Al$_{7}$Si [P4/mmm, No. 123], substitutional Hg on the Si site ($\mathrm{Hg_{Si}}$), 1 of 8 replaced | PBEsol | density of states within about 0.4 eV of the Fermi energy 0.408 states/eV per atom